We ran r2SCAN+rVV10 on trigonal Mo2SSe2Te (space group #156) (ordered P3m1 structure with 27% unlike-atom pairs) (remark: doubtful: it includes the strain energy of another functional's geometry) and found that its energy relative to the P3m1 order with 8% unlike pairs is 2.024 meV/atom.